At the LAK on r²SCAN geometries level, an O atom (bonded to 4 In; 2.52 Å from the defect) at interstitial H (charge -1; as H on metal; nearest metals In at 1.8 Å, Ga at 2.1 Å, In at 2.7 Å, In at 2.9 Å and In at 3.3 Å) in amorphous In-Ga oxide (In:Ga = 3:1) (remark: such values missed their lab check; a learned potential made the glass; usually not the lowest form at this charge) shows a quadrupole coupling C_Q of ¹⁷O of -2.09 MHz.
According to HSE06 on r²SCAN geometries, an O atom (bonded to 1 Ga and 3 Zn; 3.84 Å from the defect) at an O vacancy (charge +2; the missing O was bonded to 4 Zn; nearest metals Zn at 1.9 Å, Zn at 2.2 Å, Zn at 2.4 Å, Zn at 2.7 Å and Zn at 2.9 Å) in amorphous 1:1:2 indium-gallium-zinc oxide (remark: such values missed their lab check; a learned potential made the glass) has a quadrupole coupling C_Q of ¹⁷O of 2.96 MHz.
According to LAK on r²SCAN geometries, an O atom (bonded to 1 In and 2 Ga; 2.61 Å from the defect) at an O vacancy with one H 2.6 Å away (charge -1; as H on metal; the missing O was bonded to 1 In and 2 Ga; the metals nearest to the vacant site are Ga at 1.4 Å, In at 1.9 Å, Ga at 2.1 Å, Zn at 3.1 Å and Ga at 3.4 Å) in amorphous 1:4:1 indium-gallium-zinc oxide (remark: such values missed their lab check; a learned potential made the glass; metals trap two of the electrons, and in HSE06 such forms are almost never as stable as charge +1) has a quadrupole coupling C_Q of ¹⁷O of 5.81 MHz.
According to r²SCAN with semicore states, an O atom (bonded to 1 In and 2 Ga at 1.83 to 2.07 Å) in amorphous In-Ga oxide (In:Ga = 1:5) (defect-free, quenched sample 6) (remark: such values missed their lab check; a learned potential made the glass) has a quadrupole coupling C_Q of ¹⁷O of 4.58 MHz.
According to HSE06 on r²SCAN geometries, an O atom (bonded to 2 In and 3 Zn; 2.90 Å from the defect) at an O vacancy (charge 0; the missing O was bonded to 1 In and 3 Zn; nearest metals Zn at 1.5 Å, Zn at 1.7 Å, Zn at 1.8 Å, In at 2.8 Å and In at 2.9 Å) in amorphous In-Zn oxide (In:Zn = 1:2) (remark: such values missed their lab check; a learned potential made the glass) has a quadrupole coupling C_Q of ¹⁷O of 1.80 MHz.
At the HSE06 on r²SCAN geometries level, an O atom (bonded to 4 In; to 3 In without the defect; 2.98 Å from the defect) at an O vacancy holding two H (charge +2; as one H on metal and a hydroxyl; the missing O was bonded to 2 In and 1 Ga; nearest metals Ga at 1.8 Å, In at 2.0 Å, In at 2.3 Å, In at 3.2 Å and In at 3.5 Å) in amorphous 10:1:1 indium-gallium-zinc oxide (remark: such values missed their lab check; a learned potential made the glass) shows a quadrupole coupling C_Q of ¹⁷O of -2.06 MHz.
According to LAK on r²SCAN geometries, an O atom (bonded to 2 Ga and 1 Zn; 2.76 Å from the defect) (the lower in coupling of 2 such) at an O vacancy holding one H (charge -1; as H on metal; the missing O was bonded to 2 Ga and 1 Zn; nearest metals Zn at 1.8 Å, Ga at 1.8 Å, Ga at 2.4 Å, Ga at 3.0 Å and Ga at 3.2 Å) in amorphous Ga-Zn-O with Ga:Zn = 2:1 (remark: such values missed their lab check; a learned potential made the glass; it may ionize in a larger cell; metals trap two of the electrons) has a quadrupole coupling C_Q of ¹⁷O of 3.79 MHz.
According to HSE06 on r²SCAN geometries, an O atom (bonded to 3 In and 1 Zn; 3.51 Å from the defect) at interstitial H (charge -1; as H on metal; nearest metals Ga at 1.8 Å, In at 1.9 Å, Zn at 3.0 Å, In at 3.4 Å and In at 3.4 Å) in amorphous 3:1:1 indium-gallium-zinc oxide (remark: such values missed their lab check; a learned potential made the glass; usually not the lowest form at this charge) has a quadrupole coupling C_Q of ¹⁷O of 2.26 MHz.